compound, space group, method, formation energy [eV/atom]
KMo2O4, P-1, HSE06, -1.90